First-principles data

| Crystal | System | Theory | Remark | Quadrupole coupling C_Q of ⁷¹Ga [MHz] |
|---|---|---|---|---|
| amorphous InGaZnO4 (cooled at 270 K/ps) | Ga atom (bonded to 4 O at 1.83 to 1.87 Å), defect-free, quenched sample 5 | HSE06 on r2SCAN geometries | such values missed their lab check; a learned potential made the glass | -13.1 |